Computed values

YZn2Si2 [C2/m] | LDA (remark: doubtful: it includes the strain energy of another functional's geometry) | energy of formation: -0.40 eV/atom